First-principles data

orthorhombic BiGeTe3 in No. 36 by r2SCAN+rVV10 => formation energy -0.19 eV per atom
tetragonal ordered TiRu2Sn0.5Si0.5 in No. 141 by r2SCAN+rVV10 => formation energy -0.80 eV per atom
monoclinic Nb7AuS16 in No. 13 by r2SCAN+rVV10 => formation energy -1.02 eV per atom
monoclinic NaLaO4 in No. 7 by r²SCAN => formation energy -1.96 eV per atom